Co6NbTi (P4/mmm) by LDA → mean density of states in a window of roughly ±0.4 eV centred on EF 1.339 states/eV per atom
ZrHf2CN2 (Imm2), neutral V_C defect, 30-atom supercell by r2SCAN → mean density of states in a window of roughly ±0.4 eV centred on EF 0.265 states/eV per atom
Ti2Zr2HfN5 (C2/m) by WC → mean density of states in a window of roughly ±0.4 eV centred on EF 0.398 states/eV per atom
L10 CoNi (P4/mmm) by LDA → mean density of states in a window of roughly ±0.4 eV centred on EF 1.144 states/eV per atom, DOS spin polarization near EF -68.16 %, maximum site-projected spin moment 1.645 μB [experiment: CoNi (Fm-3m): ordered moment = 1.8 μB (for Co, neutron diffraction)]